## zincblende SiGe, H–H defect pair (H(i)–H(i)), an ordered alloy, charge 0, C2v symmetry, local vibrational mode: the 2nd highest of 4, mainly a rattling of the whole H2 molecule
HSE06 at r2SCAN's lattice results
harmonic frequency calculated in the 64-atom host supercell with one k-point: 735 cm⁻¹

## β-Si3N4, interstitial N, charge 0, C1 but nearly Cs symmetry, local vibrational mode: the 2nd highest of 2, an asymmetric Si-N-Si stretch, in a phonon gap
RPBE at r2SCAN's lattice results
remark: its lab check passed, but had no case like this
ω_harm: 814 cm⁻¹

## Si, Te–N defect pair (Te(Si)–N(i)), charge +1, Cs symmetry, local vibrational mode: the 2nd highest of 3
HSE06 at r2SCAN's lattice results
harmonic frequency calculated in the 64-atom host supercell with one k-point: 701 cm⁻¹

## α-cristobalite SiO2(101) surface with 4.9 single silanol groups per nm², band of the rock of CH3 bonded to O (6 modes per cell) at the reacting site after the step O-H* + Hf(OMe)4 → O-Hf(OMe)3* + MeOH, 1.6 nm² supercell
rev-vdW-DF2 results
remark: such values missed their lab check in r2SCAN+rVV10; the product may have lower forms
harmonic band position averaged over modes with intensities as weights: 1146 cm⁻¹

## Ge(100)-(2×1) with 0.5 ML OH and 0.5 ML H (one of each on every dimer, OH all on one side of the row), loss peak (mostly the O-H stretch of OH bonded to Ge) in the infrared difference spectrum (after less before, reacting groups only, field normal to the surface, 20 cm-1 line width) of the step O-H* + Hf(NEtMe)4 → O-Hf(NEtMe)3* + HNEtMe, 1.3 nm² supercell
r2SCAN+rVV10 results
remark: the product may have lower forms
harmonic vibrational wavenumber ν̃: 3760 cm⁻¹

## hydroxylated α-Al2O3(0001), with 15.3 bridging OH per nm², band of the skeletal bend at Al bonded to six O (mixed with the Al-O stretch of OH bonded to two Al and Mo; Al-O stretch of O bonded to two Al and Mo; one mode per cell) at the reacting site after the step O-H* + O-MoF5* → (O)2MoF4* + HF (earlier: MoF6 binds at O-H and loses F as HF), 1.4 nm² cell
r2SCAN+rVV10 results
remark: such values missed their lab check in r2SCAN+rVV10; the product may have lower forms; less sure, as it couples to atoms that were held
harmonic vibrational wavenumber ν̃: 646 cm⁻¹

## hafnon (HfSiO4), Ti–H defect pair (Ti(Hf)–H(i)), charge +1, C1 symmetry, local vibrational mode: the 2nd highest of 4, a bend or wag of H across its bond to O
PBEsol at r2SCAN's lattice results
remark: may lie within the host's longitudinal optical band
ω_harm: 1122 cm⁻¹

## m-HfO2, H at an interstitial site, charge +1, C1 symmetry, local vibrational mode: the 2nd highest of 2, a bend or wag of H across its bond to O
HSE06 at r2SCAN's lattice results
ω_harm: 983 cm⁻¹

## gaseous Zn(OH)⁻, singlet, anion of: hydroxozinc
ωB97X-D3(BJ) results
mode 1 harmonic frequency (3 modes sorted low to high): 411 cm⁻¹
mode 2 harmonic frequency (3 modes sorted low to high): 530 cm⁻¹
mode 3 harmonic frequency (3 modes sorted low to high): 3843 cm⁻¹

## InP, Cd–O defect pair (Cd(In)–O(P)), charge 0, C3v symmetry, local vibrational mode: the highest of 2, 2-fold degenerate
RPBE at r2SCAN's lattice results
remark: the structure may be metastable in r2SCAN
harmonic frequency calculated in the 64-atom host supercell with one k-point: 361 cm⁻¹

## otherwise H-covered 4H-SiC(0001), band of the Si-H stretch of SiH bonded to three C (one mode per cell) at the reacting site before the step Cl* + H* → HCl(g) (at two neighbouring top atoms (Si-Cl and Si-H)), 1.0 nm² cell
rev-vdW-DF2 results
harmonic vibrational wavenumber ν̃: 2125 cm⁻¹

## β-Ga2O3 (C2/m, no. 12), Si–H defect pair (Si(Ga)–H(i)), charge 0, at a 4-fold site of Ga, C1 symmetry, local vibrational mode: the highest of 5, mainly a stretch of Si-H
RPBE at r2SCAN's lattice results
remark: rough, as the stretch pulls hard on its neighbours
ω_harm: 1916 cm⁻¹

## AlN(10-10), with one NH2 on each top Al and one H on each top N, band of the bend of NH bonded to Al and Si (the higher in wavenumber of 2 such; one mode per cell) at the reacting site after the step N-H* + SiMe3(NMe2) → N-SiMe3* + HNMe2, 0.9 nm² cell
rev-vdW-DF2 results
remark: the product may have lower forms
harmonic vibrational wavenumber ν̃: 1164 cm⁻¹

## hydroxylated wurtzite ZnO(0001), with 5.6 bridging OH per nm², band of the antisymmetric C-H stretch of CH3 bonded to Si (6 modes per cell) at the reacting site after the step O-H* + SiMe3(NMe2) → O-SiMe3* + HNMe2, 1.1 nm² cell
PBEsol results
remark: such values missed their lab check in r2SCAN+rVV10; the slab has an unscreened polarization field; the product may have lower forms
harmonic band position averaged over modes with intensities as weights: 3022 cm⁻¹